Simulation summary

1. 4-layer GaS with stacking sequence AbbA-BccB-CbbC-AccA, registry given bottom first, anions in caps: r2SCAN+rVV10 vdW gap d_vdW between layers 1 and 2 from the bottom (atomic plane to atomic plane) 3.185 Å, vdW gap d_vdW between layers 2 and 3 from the bottom (atomic plane to atomic plane) 3.203 Å, vdW gap d_vdW between layers 3 and 4 from the bottom (atomic plane to atomic plane) 3.185 Å